We ran r²SCAN+rVV10 on a gain peak (mostly the antisymmetric deformation of CH3 bonded to N) in the infrared difference spectrum (after less before, reacting groups only, field normal to the surface, 20 cm-1 line width) of the step O-HfCl3* + MeNH2 → O-HfCl2(NHMe)* + HCl (earlier: HfCl4 binds at O-H and loses Cl as HCl) on low-cristobalite SiO2(101) (single-silanol coverage: 4.9 nm⁻²) (1.6 nm² cell) (remark: such values missed their lab check in r2SCAN+rVV10; the product may have lower forms) and found that its wave number (harmonic) is 1496 cm^-1.